reaction of ZrCl3F with HF to form ZrCl2F2 and HCl in the gas phase by ωB97X-D3(BJ) => distance between the newly bonded Zr and F atoms in the first product 1.89 Å, Mayer bond order (MBO) of the newly formed Zr–F bond in the first product 0.96, Hirshfeld charge of Zr in the first product 0.85 e, length of the new hydrogen–chlorine bond in the second reaction product 1.28 Å, Mayer bond order (MBO) of the newly formed H–Cl bond in the second product 0.99
cubic Cu (space group Fm-3m), substitutional Zr-F pair (both on Cu sites), supercell with 108 lattice sites by r²SCAN => distance between the zirconium and fluorine atoms in the most energetically favorable arrangement found 2.05 Å